Relaxed structures from a DFT study of Cd on Ga's site next to Mg on Ga's site in GaN (P63mc)

They can include metastable forms and reference structures, such as a clean host or a free molecule. Learned potentials proposed many of the starting structures, and made any amorphous part.

A periodic cell (CdGa148MgN150, net moment 2 μB), relaxed in HSE06:
300
Lattice="15.9242 0 0 -7.9621 13.7908 0 0 0 15.534" pbc="T T T"
Ga 0.003 1.842 0.004
Ga 3.184 1.835 0
Ga 6.367 1.838 0.004
Ga 9.551 1.847 0.003
Ga -1.594 4.597 0.001
Ga 1.588 4.579 0.005
Ga 4.784 4.584 0.005
Ga 7.967 4.591 0.003
Ga 11.147 4.598 0
Ga 3.177 7.282 0.041
Ga -3.186 7.355 0.001
Ga -0.002 7.354 0.005
Ga 6.387 7.354 0
Ga -4.773 10.116 0.004
Ga -1.61 10.119 0.005
Ga 1.524 10.144 0.04
Ga -6.374 12.87 -0.002
Ga -3.189 12.874 0
Ga -0.008 12.884 0.005
Ga 3.191 12.888 0
N 0 1.838 1.955
N 3.183 1.837 1.953
N 6.366 1.838 1.955
N 9.551 1.842 1.956
N 12.738 1.841 1.951
N -1.593 4.597 1.953
N 1.59 4.592 1.957
N 4.777 4.591 1.957
N 7.962 4.594 1.956
N 11.147 4.598 1.953
N 3.181 7.337 1.984
N 6.371 7.349 1.958
N -3.185 7.356 1.953
N -0.001 7.355 1.958
N 9.555 7.354 1.951
N -4.778 10.114 1.955
N -1.599 10.114 1.957
N 1.575 10.12 1.984
N 4.769 10.109 2.034
N 7.962 10.111 1.953
N -6.372 12.871 1.951
N -3.188 12.872 1.953
N -0.006 12.875 1.957
N 3.18 12.876 1.958
N 6.367 12.873 1.953
Ga 1.59 0.917 2.588
Ga 4.775 0.919 2.59
Ga 7.96 0.923 2.59
Ga 11.146 0.922 2.587
Ga 14.329 0.917 2.586
Ga -0.004 3.674 2.591
Ga 3.184 3.674 2.591
Ga 6.371 3.675 2.591
Ga 9.555 3.679 2.59
Ga 12.738 3.677 2.587
Ga -1.596 6.434 2.589
Ga 1.583 6.427 2.603
Ga 4.786 6.429 2.599
Ga 7.963 6.435 2.587
Ga 11.146 6.436 2.587
Ga -3.19 9.194 2.591
Ga -0.013 9.191 2.603
Ga 3.189 9.197 2.599
Ga 6.359 9.195 2.593
Ga 9.551 9.194 2.586
Ga 4.772 11.943 2.593
Ga 7.956 11.949 2.582
Ga -4.781 11.952 2.588
Ga -1.597 11.954 2.591
Ga 1.591 11.964 2.599
N 1.592 0.919 4.541
N 4.776 0.919 4.542
N 7.961 0.921 4.542
N 11.145 0.924 4.541
N 14.331 0.922 4.54
N -0.002 3.677 4.543
N 3.183 3.675 4.543
N 6.37 3.676 4.542
N 9.555 3.679 4.542
N 12.739 3.679 4.54
N -1.594 6.435 4.542
N 7.965 6.433 4.541
N 11.148 6.436 4.54
N -3.187 9.193 4.543
N 9.556 9.193 4.54
N -4.778 11.952 4.541
N -1.596 11.953 4.543
N 7.962 11.952 4.539
N 1.588 6.432 4.553
N 4.777 6.433 4.551
N -0.006 9.193 4.553
N 3.172 9.187 4.56
N 6.375 9.189 4.555
N 1.589 11.954 4.551
N 4.775 11.96 4.555
Ga -0.001 1.838 5.175
Ga 3.183 1.837 5.177
Ga 6.368 1.839 5.177
Ga 9.554 1.841 5.176
Ga 12.739 1.841 5.174
Ga -1.594 4.597 5.177
Ga 1.591 4.592 5.179
Ga 4.777 4.593 5.177
Ga 7.963 4.596 5.176
Ga 11.147 4.598 5.176
Ga -3.186 7.355 5.177
Ga -0.005 7.353 5.181
Ga 3.183 7.354 5.184
Ga 6.374 7.352 5.175
Ga 9.555 7.355 5.174
Ga -4.779 10.114 5.175
Ga -1.598 10.116 5.179
Ga 1.589 10.113 5.184
Ga 4.774 10.112 5.166
Ga 7.964 10.114 5.172
Ga -6.372 12.871 5.173
Ga -3.188 12.872 5.177
Ga -0.005 12.874 5.177
Ga 3.184 12.877 5.175
Ga 6.37 12.874 5.172
N 0.001 1.84 7.128
N 3.184 1.838 7.13
N 6.368 1.839 7.129
N 9.553 1.841 7.128
N 12.739 1.842 7.127
N -1.592 4.598 7.13
N 1.593 4.594 7.131
N 4.777 4.591 7.127
N 7.963 4.596 7.128
N 11.148 4.598 7.129
N 6.374 7.35 7.127
N -3.184 7.355 7.13
N -0.002 7.354 7.131
N 3.185 7.354 7.141
N 9.557 7.354 7.127
N -4.776 10.115 7.128
N -1.596 10.116 7.131
N 1.591 10.115 7.141
N 4.776 10.113 7.133
N 7.967 10.115 7.126
N -6.369 12.873 7.127
N -3.186 12.872 7.13
N -0.005 12.875 7.127
N 3.182 12.879 7.127
N 6.373 12.876 7.126
Ga 6.376 9.19 7.745
Ga 4.777 11.96 7.745
Ga 1.592 0.919 7.763
Ga 4.777 0.92 7.765
Ga 7.961 0.923 7.763
Ga 11.146 0.926 7.763
Ga 14.332 0.924 7.76
Ga -0.001 3.677 7.764
Ga 3.186 3.676 7.766
Ga 6.372 3.676 7.763
Ga 9.556 3.679 7.764
Ga 12.74 3.679 7.765
Ga -1.594 6.436 7.768
Ga 1.588 6.432 7.761
Ga 4.784 6.429 7.756
Ga 7.967 6.433 7.763
Ga 11.148 6.436 7.765
Ga -3.186 9.194 7.764
Ga -0.006 9.193 7.761
Ga 3.184 9.194 7.77
Ga 9.558 9.193 7.76
Ga -4.778 11.953 7.763
Ga -1.594 11.955 7.766
Ga 1.589 11.962 7.756
Ga 7.964 11.954 7.758
N 1.592 0.92 9.716
N 4.777 0.92 9.718
N 7.962 0.926 9.714
N 11.148 0.928 9.715
N 14.332 0.927 9.712
N -0.001 3.677 9.716
N 3.186 3.677 9.719
N 6.375 3.675 9.714
N 9.558 3.68 9.716
N 12.741 3.681 9.718
N -1.591 6.437 9.722
N 1.585 6.43 9.711
N 4.791 6.424 9.703
N 7.97 6.433 9.715
N 11.15 6.437 9.718
N -3.186 9.194 9.716
N -0.01 9.191 9.711
N 6.385 9.186 9.7
N 9.561 9.191 9.712
N -4.778 11.953 9.716
N -1.593 11.955 9.719
N 1.589 11.971 9.703
N 4.778 11.97 9.7
N 7.964 11.954 9.71
N 3.186 9.195 9.751
Ga 0.001 1.84 10.35
Ga 3.193 7.32 10.333
Ga 6.375 7.347 10.344
Ga -4.776 10.115 10.35
Ga 1.565 10.139 10.334
Ga 4.806 10.13 10.294
Ga 7.973 10.115 10.339
Ga 3.18 12.881 10.344
Ga 6.376 12.881 10.339
Ga 3.185 1.837 10.354
Ga 6.37 1.84 10.353
Ga 9.554 1.843 10.352
Ga 12.74 1.843 10.353
Ga -1.591 4.598 10.355
Ga 1.592 4.591 10.353
Ga 4.784 4.588 10.355
Ga 7.965 4.595 10.352
Ga 11.148 4.598 10.353
Ga -3.184 7.356 10.355
Ga 0.002 7.357 10.356
Ga 9.558 7.354 10.353
Ga -1.599 10.117 10.353
Ga -6.369 12.872 10.352
Ga -3.187 12.873 10.354
Ga -0.005 12.883 10.355
N 4.998 10.241 12.241
N 0.003 1.837 12.302
N 3.183 1.832 12.307
N 6.365 1.837 12.305
N 9.551 1.847 12.305
N 12.74 1.844 12.307
N -1.591 4.599 12.309
N 1.584 4.567 12.305
N 4.796 4.555 12.306
N 7.967 4.591 12.305
N 11.149 4.599 12.306
N 3.209 7.16 12.261
N 6.376 7.337 12.295
N -3.183 7.356 12.308
N 0.008 7.36 12.313
N 9.559 7.354 12.307
N -4.778 10.117 12.302
N -1.624 10.122 12.305
N 7.996 10.123 12.287
N 1.434 10.233 12.261
N -6.368 12.873 12.305
N -3.192 12.874 12.307
N -0.028 12.91 12.306
N 3.172 12.887 12.295
N 6.394 12.897 12.287
Ga 1.593 0.918 12.945
Ga 4.776 0.919 12.943
Ga 7.955 0.939 12.947
Ga 11.141 0.935 12.947
Ga 14.335 0.938 12.95
Ga -0.008 3.669 12.947
Ga 3.189 3.667 12.944
Ga 6.382 3.663 12.947
Ga 9.559 3.681 12.945
Ga 12.739 3.682 12.945
Ga -1.592 6.437 12.946
Ga 1.58 6.398 12.949
Ga 7.972 6.424 12.947
Ga 11.15 6.434 12.945
Ga -3.197 9.193 12.947
Ga -0.04 9.204 12.949
Cd 3.169 9.186 12.9
Ga 9.572 9.188 12.949
Ga -4.779 11.954 12.945
Ga -1.6 11.962 12.943
Ga 7.967 11.955 12.946
Ga 4.808 6.381 12.951
Ga 6.452 9.155 12.968
Ga 1.56 12.006 12.951
Ga 4.784 12.044 12.969
N 1.593 0.919 14.897
N 4.777 0.92 14.897
N 7.959 0.928 14.9
N 11.135 0.942 14.897
N 14.341 0.943 14.896
N -0.003 3.677 14.898
N 3.186 3.674 14.899
N 6.375 3.672 14.9
N 9.557 3.68 14.897
N 12.74 3.683 14.897
N -1.592 6.437 14.898
N 1.579 6.414 14.9
N 4.783 6.422 14.904
N 7.975 6.415 14.897
N 11.151 6.435 14.897
N 6.46 9.14 14.867
N -3.188 9.193 14.898
N -0.026 9.194 14.9
N 9.579 9.191 14.896
N -4.778 11.953 14.897
N -1.596 11.956 14.898
N 1.583 11.965 14.904
N 7.961 11.952 14.895
N 4.775 12.058 14.867
N 3.104 9.148 15.113
Ga 12.737 1.842 15.531
Ga 9.556 7.353 15.531
Ga 7.974 10.101 15.529
Mg 4.849 10.155 15.531
Ga 6.364 12.889 15.529

A periodic cell (CdGa148MgN150, charge -1, net moment 1 μB), relaxed in HSE06:
300
Lattice="15.9242 0 0 -7.9621 13.7908 0 0 0 15.534" pbc="T T T"
Ga 6.389 1.838 0.001
Ga 9.542 1.839 0.002
Ga 12.703 1.829 -0.001
Ga -1.603 4.632 -0.001
Ga 1.609 4.631 -0.001
Ga 4.778 4.597 -0.001
Ga 7.961 4.599 0
Ga 11.145 4.597 0
Ga -3.192 7.364 0.002
Ga 3.195 7.365 0.001
Ga 6.372 7.353 0
Ga 9.552 7.354 0
Ga -4.767 10.097 0.001
Ga 4.773 10.099 0.001
Ga 7.962 10.111 -0.001
Ga 6.348 12.839 -0.001
N 3.278 1.89 1.914
N -6.368 12.764 1.914
N -3.183 12.87 1.947
N 6.397 1.842 1.953
N 9.549 1.842 1.956
N 12.705 1.842 1.957
N -1.613 4.624 1.957
N 1.595 4.608 1.959
N 4.788 4.618 1.952
N 7.964 4.6 1.953
N 11.142 4.599 1.955
N -3.191 7.357 1.956
N 0 7.358 1.954
N 3.189 7.361 1.956
N 6.37 7.354 1.953
N 9.552 7.351 1.953
N -4.767 10.087 1.953
N -1.591 10.112 1.953
N 1.592 10.113 1.953
N 4.774 10.106 1.956
N 7.949 10.092 1.952
N 0.001 12.87 1.953
N 3.181 12.869 1.954
N 6.36 12.863 1.959
N -0.096 1.894 2.186
Mg 1.655 0.883 2.561
Ga 4.785 0.933 2.575
Ga 7.965 0.918 2.592
Ga 11.128 0.917 2.592
Ga 14.258 0.896 2.626
Ga 3.198 3.67 2.577
Ga 6.368 3.678 2.583
Ga 9.551 3.679 2.589
Ga 12.735 3.68 2.591
Ga -0.017 3.752 2.626
Ga 1.597 6.443 2.59
Ga 4.78 6.44 2.59
Ga 7.961 6.436 2.588
Ga 11.144 6.437 2.589
Ga -1.6 6.453 2.592
Ga -3.183 9.192 2.592
Ga 0 9.196 2.587
Ga 3.183 9.194 2.592
Ga 6.367 9.188 2.59
Ga 9.553 9.194 2.583
Ga -4.785 11.938 2.575
Ga 4.773 11.943 2.59
Ga 7.974 11.944 2.577
Ga -1.598 11.954 2.583
Ga 1.59 11.95 2.587
N 4.777 0.921 4.539
N 7.961 0.918 4.545
N 11.138 0.919 4.547
N 3.185 3.684 4.542
N 6.369 3.679 4.54
N 9.552 3.678 4.543
N 12.736 3.679 4.548
N -1.597 6.443 4.547
N 1.592 6.442 4.545
N 4.777 6.439 4.544
N 7.961 6.436 4.542
N 11.145 6.437 4.543
N -3.185 9.195 4.545
N -0.001 9.196 4.542
N 3.182 9.195 4.545
N 6.366 9.192 4.544
N 9.553 9.193 4.54
N 4.771 11.948 4.545
N 7.956 11.948 4.542
N -4.78 11.95 4.539
N -1.594 11.952 4.539
N 1.589 11.951 4.542
N 1.582 0.925 4.611
N 14.309 0.913 4.575
N -0.006 3.7 4.575
Ga 0.003 1.836 5.179
Ga 3.17 1.836 5.173
Ga 6.363 1.838 5.173
Ga 9.548 1.839 5.18
Ga 12.726 1.842 5.192
Ga -1.602 4.606 5.192
Ga 1.6 4.602 5.185
Ga 4.775 4.596 5.173
Ga 7.958 4.597 5.176
Ga 11.143 4.599 5.178
Ga -3.189 7.36 5.18
Ga -0.001 7.358 5.179
Ga 3.185 7.357 5.178
Ga 6.369 7.355 5.178
Ga 9.552 7.357 5.176
Ga -4.781 10.118 5.173
Ga -1.594 10.116 5.176
Ga 1.59 10.114 5.178
Ga 4.775 10.111 5.178
Ga 7.961 10.115 5.173
Ga -6.375 12.884 5.173
Ga -3.192 12.875 5.167
Ga -0.004 12.871 5.176
Ga 3.181 12.87 5.179
Ga 6.369 12.861 5.185
N -0.013 1.845 7.143
N 3.189 1.844 7.138
N 6.371 1.84 7.128
N 9.552 1.84 7.133
N 12.732 1.841 7.142
N -1.598 4.602 7.142
N 1.592 4.6 7.138
N 4.779 4.6 7.128
N 7.961 4.598 7.13
N 11.143 4.598 7.131
N -3.188 7.356 7.133
N -0.002 7.357 7.132
N 3.184 7.356 7.132
N 6.369 7.355 7.132
N 9.553 7.354 7.13
N -4.778 10.111 7.128
N -1.593 10.113 7.13
N 1.591 10.113 7.132
N 4.775 10.112 7.132
N 7.96 10.109 7.128
N -6.372 12.864 7.138
N -3.185 12.871 7.124
N -0.001 12.871 7.13
N 3.182 12.871 7.132
N 6.366 12.87 7.138
Ga 1.588 0.921 7.754
Ga 4.776 0.919 7.76
Ga 7.959 0.919 7.764
Ga 11.142 0.918 7.77
Ga 14.33 0.921 7.773
Ga -0.003 3.677 7.773
Ga 3.187 3.678 7.764
Ga 6.368 3.678 7.763
Ga 9.552 3.678 7.767
Ga 12.734 3.68 7.771
Ga -1.594 6.44 7.77
Ga 1.591 6.438 7.767
Ga 4.777 6.435 7.765
Ga 7.961 6.436 7.766
Ga 11.144 6.437 7.767
Ga -3.187 9.196 7.764
Ga -0.002 9.195 7.767
Ga 3.184 9.194 7.767
Ga 6.369 9.193 7.765
Ga 9.553 9.194 7.763
Ga 7.962 11.949 7.764
Ga -4.778 11.952 7.76
Ga -1.596 11.953 7.763
Ga 1.59 11.952 7.767
Ga 4.774 11.951 7.767
N 1.591 0.919 9.716
N 4.783 0.917 9.712
N 7.963 0.918 9.716
N 11.144 0.917 9.72
N 14.331 0.919 9.727
N -0.001 3.677 9.727
N 3.188 3.681 9.714
N 6.371 3.678 9.715
N 9.554 3.678 9.719
N 12.736 3.679 9.719
N -1.593 6.439 9.72
N 1.592 6.44 9.717
N 4.778 6.436 9.717
N 7.962 6.435 9.719
N 11.146 6.435 9.719
N -3.184 9.193 9.716
N 0 9.194 9.72
N 3.184 9.194 9.719
N 6.369 9.192 9.717
N 9.554 9.191 9.715
N -4.773 11.948 9.712
N 4.773 11.949 9.717
N 7.96 11.946 9.714
N -1.591 11.95 9.715
N 1.592 11.951 9.72
Ga 3.189 1.839 10.342
Ga 1.596 4.599 10.35
Ga -6.369 12.867 10.342
Ga 6.369 12.866 10.35
Ga 0.003 1.836 10.373
Ga 6.371 1.839 10.351
Ga 9.553 1.838 10.355
Ga 12.736 1.839 10.354
Ga -1.595 4.599 10.354
Ga 4.778 4.597 10.354
Ga 7.961 4.596 10.356
Ga 11.146 4.597 10.359
Ga -3.186 7.356 10.355
Ga 0 7.355 10.358
Ga 3.185 7.355 10.355
Ga 6.369 7.355 10.355
Ga 9.554 7.355 10.356
Ga -4.777 10.112 10.351
Ga -1.593 10.113 10.354
Ga 1.592 10.113 10.356
Ga 4.777 10.112 10.355
Ga 7.962 10.111 10.354
Ga -3.184 12.87 10.35
Ga -0.001 12.871 10.354
Ga 3.184 12.87 10.358
N 0.006 1.834 12.337
N 3.204 1.845 12.285
N 6.379 1.841 12.299
N 9.553 1.84 12.305
N 12.729 1.843 12.299
N -1.602 4.603 12.299
N 1.603 4.606 12.293
N 4.783 4.599 12.304
N 7.963 4.597 12.307
N 11.145 4.597 12.311
N -3.187 7.354 12.305
N 0.001 7.355 12.31
N 3.188 7.357 12.305
N 6.371 7.354 12.306
N 9.554 7.353 12.307
N -4.776 10.103 12.299
N -1.591 10.111 12.306
N 1.593 10.112 12.308
N 4.777 10.108 12.305
N 7.962 10.106 12.304
N -6.366 12.851 12.285
N -3.181 12.868 12.299
N 0.002 12.87 12.306
N 3.185 12.87 12.309
N 6.367 12.857 12.293
Ga 1.632 0.896 12.936
Ga 4.787 0.918 12.939
Ga 7.963 0.919 12.943
Ga 11.143 0.919 12.948
Ga 14.312 0.903 12.939
Ga 0.004 3.702 12.939
Ga 3.187 3.677 12.939
Ga 6.371 3.676 12.944
Ga 9.554 3.677 12.946
Ga 12.741 3.676 12.947
Ga -1.595 6.438 12.948
Ga 1.597 6.437 12.948
Ga 4.779 6.435 12.944
Ga 7.962 6.435 12.944
Ga 11.147 6.436 12.946
Ga -3.184 9.192 12.943
Ga 0 9.193 12.946
Ga 3.186 9.193 12.945
Ga 6.37 9.192 12.944
Ga 9.556 9.193 12.944
Ga -4.772 11.943 12.939
Ga 4.778 11.946 12.948
Ga 7.963 11.95 12.939
Ga -1.592 11.951 12.944
Ga 1.593 11.951 12.946
N 1.803 0.797 14.84
N 14.157 0.816 14.855
N 4.838 0.91 14.879
N 7.969 0.916 14.893
N 11.108 0.915 14.896
N 3.19 3.687 14.885
N 6.374 3.679 14.896
N 9.552 3.679 14.899
N 12.737 3.678 14.902
N 0.002 3.879 14.855
N 4.782 6.439 14.896
N 7.962 6.435 14.896
N 11.144 6.436 14.899
N -1.609 6.47 14.897
N 1.611 6.472 14.898
N -3.179 9.189 14.893
N 0.002 9.197 14.897
N 3.183 9.194 14.896
N 6.369 9.187 14.896
N 9.555 9.188 14.896
N -4.739 11.904 14.879
N -1.583 11.946 14.895
N 1.59 11.948 14.897
N 4.754 11.917 14.898
N 7.956 11.942 14.884
Cd 0.035 1.818 15.479
Ga 3.249 1.834 15.531
Ga 0.001 7.358 15.53
Ga -1.592 10.112 15.532
Ga 1.593 10.112 15.532
Ga -6.334 12.817 15.531
Ga -3.181 12.868 15.525
Ga 0.001 12.87 15.532
Ga 3.182 12.868 15.53

A periodic cell (CdGa148MgN150, charge -2), relaxed in HSE06:
300
Lattice="15.9242 0 0 -7.9621 13.7908 0 0 0 15.534" pbc="T T T"
Cd 0.015 1.83 0.039
Ga 3.224 1.829 0.002
Ga 6.382 1.837 0.004
Ga 9.544 1.839 0.004
Ga 4.771 4.594 0.001
Ga 7.961 4.598 0.002
Ga 11.151 4.594 0.001
Ga -3.191 7.363 0.004
Ga 3.192 7.363 0.003
Ga 6.371 7.354 0.002
Ga 9.552 7.355 0.002
Ga -4.77 10.102 0.004
Ga -1.593 10.112 -0.001
Ga 1.593 10.112 -0.001
Ga 4.774 10.103 0.003
Ga 7.961 10.119 0.001
Ga -6.342 12.841 0.002
Ga 0 12.871 -0.001
N 3.271 1.883 1.919
N -6.365 12.773 1.919
N -3.181 12.869 1.95
N 6.396 1.84 1.956
N 9.549 1.84 1.957
N 12.707 1.838 1.954
N -1.608 4.624 1.955
N 1.591 4.606 1.956
N 4.787 4.615 1.954
N 7.963 4.599 1.955
N 11.143 4.598 1.955
N -3.19 7.358 1.957
N 0 7.359 1.954
N 3.187 7.36 1.958
N 6.37 7.354 1.955
N 9.552 7.352 1.955
N -4.766 10.089 1.956
N -1.59 10.112 1.954
N 1.592 10.113 1.954
N 4.773 10.108 1.958
N 7.95 10.095 1.953
N 0.002 12.869 1.954
N 3.181 12.868 1.954
N 6.361 12.867 1.956
N -0.072 1.879 2.185
Mg 1.608 0.91 2.599
Ga 4.776 0.933 2.576
Ga 7.965 0.918 2.592
Ga 11.14 0.92 2.589
Ga 14.319 0.93 2.618
Ga -0.017 3.682 2.618
Ga 3.186 3.665 2.574
Ga 6.365 3.677 2.583
Ga 9.555 3.677 2.587
Ga 12.747 3.673 2.582
Ga -1.597 6.441 2.589
Ga 1.593 6.43 2.587
Ga 4.778 6.438 2.589
Ga 7.961 6.436 2.588
Ga 11.147 6.435 2.587
Ga -3.183 9.191 2.592
Ga 0 9.193 2.587
Ga 3.184 9.194 2.591
Ga 6.368 9.191 2.589
Ga 9.552 9.197 2.583
Ga -4.79 11.945 2.576
Ga -1.598 11.955 2.584
Ga 1.593 11.951 2.587
Ga 4.782 11.953 2.587
Ga 7.973 11.956 2.574
N 4.785 0.92 4.542
N 7.963 0.917 4.546
N 11.137 0.918 4.547
N 3.187 3.682 4.544
N 6.371 3.679 4.541
N 9.552 3.678 4.543
N 12.737 3.678 4.545
N -1.597 6.444 4.547
N 1.594 6.443 4.545
N 4.778 6.439 4.545
N 7.961 6.436 4.544
N 11.145 6.437 4.543
N -3.183 9.193 4.546
N 0 9.196 4.543
N 3.182 9.195 4.546
N 6.367 9.191 4.545
N 9.554 9.191 4.541
N -4.774 11.944 4.542
N 4.771 11.946 4.545
N 7.959 11.948 4.544
N -1.591 11.951 4.542
N 1.59 11.95 4.543
N 14.3 0.905 4.586
N -0.004 3.711 4.587
N 1.608 0.91 4.652
Ga 0.009 1.833 5.14
Ga 3.176 1.833 5.182
Ga 6.366 1.837 5.173
Ga 9.551 1.838 5.178
Ga 12.733 1.838 5.187
Ga -1.595 4.602 5.187
Ga 1.596 4.598 5.182
Ga 4.772 4.594 5.171
Ga 7.96 4.596 5.175
Ga 11.148 4.596 5.173
Ga -3.187 7.357 5.178
Ga 0 7.355 5.175
Ga 3.184 7.355 5.176
Ga 6.369 7.355 5.178
Ga 9.553 7.357 5.175
Ga -4.778 10.116 5.173
Ga -1.593 10.115 5.176
Ga 1.591 10.113 5.177
Ga 4.776 10.113 5.176
Ga 7.962 10.118 5.171
Ga -6.369 12.881 5.182
Ga -3.191 12.874 5.168
Ga -0.002 12.87 5.176
Ga 3.184 12.871 5.175
Ga 6.369 12.867 5.182
N -0.011 1.844 7.131
N 3.199 1.846 7.148
N 6.374 1.84 7.13
N 9.552 1.84 7.132
N 12.728 1.842 7.142
N -1.601 4.604 7.142
N 1.597 4.602 7.14
N 4.782 4.601 7.128
N 7.962 4.598 7.13
N 11.142 4.599 7.129
N -3.188 7.356 7.132
N -0.001 7.358 7.13
N 3.186 7.357 7.131
N 6.37 7.354 7.132
N 9.553 7.354 7.131
N -4.777 10.108 7.13
N -1.592 10.113 7.131
N 1.592 10.113 7.132
N 4.776 10.11 7.131
N 7.96 10.106 7.128
N -6.369 12.854 7.148
N -3.183 12.87 7.127
N 0 12.87 7.131
N 3.182 12.87 7.13
N 6.367 12.864 7.14
Ga 1.587 0.922 7.739
Ga 4.779 0.919 7.764
Ga 7.961 0.919 7.765
Ga 11.144 0.918 7.767
Ga 14.335 0.922 7.759
Ga -0.002 3.673 7.759
Ga 3.189 3.679 7.765
Ga 6.369 3.677 7.764
Ga 9.554 3.678 7.766
Ga 12.735 3.68 7.766
Ga -1.594 6.438 7.767
Ga 1.592 6.437 7.765
Ga 4.777 6.435 7.765
Ga 7.962 6.435 7.766
Ga 11.145 6.435 7.766
Ga -3.186 9.194 7.765
Ga -0.001 9.193 7.767
Ga 3.185 9.193 7.767
Ga 6.37 9.193 7.765
Ga 9.554 9.194 7.764
Ga -4.777 11.95 7.764
Ga 7.962 11.947 7.765
Ga -1.595 11.953 7.764
Ga 1.592 11.952 7.767
Ga 4.776 11.951 7.765
N 1.593 0.919 9.705
N 4.785 0.915 9.715
N 7.963 0.918 9.718
N 11.141 0.916 9.717
N 14.329 0.918 9.715
N -0.001 3.679 9.715
N 3.191 3.683 9.713
N 6.371 3.678 9.717
N 9.553 3.678 9.719
N 12.733 3.681 9.713
N -1.593 6.442 9.717
N 1.592 6.443 9.715
N 4.778 6.437 9.718
N 7.962 6.435 9.72
N 11.146 6.436 9.719
N -3.184 9.193 9.718
N 0 9.194 9.72
N 3.184 9.194 9.719
N 6.369 9.192 9.718
N 9.554 9.191 9.717
N -4.77 11.946 9.715
N -1.59 11.95 9.718
N 4.771 11.948 9.715
N 7.96 11.943 9.713
N 1.592 11.951 9.72
Ga 3.186 1.839 10.339
Ga 12.737 1.84 10.346
Ga -1.595 4.598 10.346
Ga 1.595 4.598 10.344
Ga -6.37 12.87 10.339
Ga 6.369 12.867 10.344
Ga 0.003 1.837 10.36
Ga 6.37 1.838 10.355
Ga 9.554 1.838 10.357
Ga 4.777 4.596 10.357
Ga 7.961 4.596 10.357
Ga 11.147 4.596 10.359
Ga -3.185 7.355 10.357
Ga 0 7.354 10.359
Ga 3.184 7.354 10.357
Ga 6.369 7.355 10.357
Ga 9.555 7.355 10.357
Ga -4.777 10.112 10.355
Ga -1.593 10.113 10.357
Ga 1.592 10.113 10.358
Ga 4.777 10.113 10.357
Ga 7.962 10.113 10.357
Ga -3.185 12.871 10.355
Ga -0.001 12.871 10.357
Ga 3.185 12.871 10.359
N 0.003 1.837 12.312
N 3.202 1.846 12.279
N 6.377 1.841 12.302
N 9.552 1.84 12.306
N 12.724 1.847 12.285
N -1.607 4.605 12.285
N 1.606 4.607 12.282
N 4.783 4.6 12.306
N 7.963 4.597 12.309
N 11.143 4.599 12.31
N -3.188 7.356 12.306
N 0 7.354 12.309
N 3.188 7.357 12.306
N 6.37 7.354 12.308
N 9.554 7.353 12.309
N -4.776 10.105 12.302
N -1.592 10.112 12.308
N 1.593 10.112 12.309
N 4.777 10.109 12.306
N 7.962 10.105 12.306
N -6.368 12.852 12.279
N -3.182 12.869 12.302
N 0.001 12.87 12.308
N 3.185 12.87 12.309
N 6.367 12.854 12.282
Ga 1.618 0.904 12.939
Ga 4.779 0.921 12.943
Ga 7.962 0.92 12.947
Ga 11.149 0.922 12.949
Ga 14.314 0.907 12.934
Ga 0.001 3.699 12.934
Ga 3.182 3.675 12.939
Ga 6.369 3.676 12.947
Ga 9.555 3.677 12.948
Ga 12.743 3.675 12.945
Ga -1.595 6.432 12.949
Ga 4.777 6.434 12.947
Ga 7.962 6.435 12.946
Ga 11.147 6.435 12.948
Ga -3.186 9.192 12.946
Ga 0 9.191 12.948
Ga 3.186 9.192 12.947
Ga 6.37 9.194 12.947
Ga 9.555 9.194 12.947
Ga -4.778 11.949 12.943
Ga -1.594 11.952 12.948
Ga 1.594 11.952 12.948
Ga 7.962 11.955 12.939
Ga 1.595 6.431 12.95
Ga 4.782 11.951 12.95
N 1.791 0.804 14.823
N 14.148 0.813 14.818
N 0 3.89 14.818
N 4.831 0.912 14.882
N 7.966 0.917 14.895
N 11.106 0.917 14.896
N 3.188 3.686 14.883
N 6.373 3.68 14.899
N 9.551 3.68 14.9
N 12.736 3.679 14.897
N 4.782 6.438 14.898
N 7.962 6.435 14.898
N 11.143 6.436 14.9
N -1.612 6.472 14.896
N 1.612 6.472 14.897
N -3.181 9.191 14.895
N 0.001 9.198 14.899
N 3.184 9.194 14.898
N 6.369 9.188 14.898
N 9.554 9.189 14.899
N -4.745 11.908 14.882
N -1.585 11.947 14.897
N 1.589 11.948 14.899
N 4.755 11.916 14.897
N 7.956 11.944 14.883
Ga 12.719 1.823 15.53
Ga -1.59 4.621 15.531
Ga 1.593 4.618 15.529
Ga 0 7.353 15.53
Ga -3.186 12.871 15.527
Ga 3.186 12.871 15.53
Ga 6.351 12.859 15.529
